compound, symmetry, functional, result
C24H12Cl4O8S8, C2/m, HSE, theoretical min. direct gap 0.84 eV; theoretical electronic band gap Eg with SOC included 0.80 eV
tetragonal Ca2TiIr3Ge4, "P-4m2, No. 115", r²SCAN, bulk elastic modulus 127 GPa